DFT results

Formula & Space group & Theory & Result \\
\hline
CaRh$_{5}$As$_{3}$ & Cmcm & r2SCAN+rVV10 & average volume per atom 16.9 Å3/atom \\
InC$_{3}$Te & P$\bar{6}$m2 & r2SCAN+rVV10 & magnetization M 0.00 μB per atom \\
SrNi$_{5}$ & Cmcm & r2SCAN & density ρ 6.98 g/cm^3; ΔE vs. competing phases 53 meV per atom; E$_{coh}$ 4.14 eV per atom; density of states at the Fermi level 1.07 per eV per atom \\
ZnGe$_{3}$As$_{2}$ & I$\bar{4}$m2 & rev-vdW-DF2 & E$_{f}$ -0.08 eV per atom \\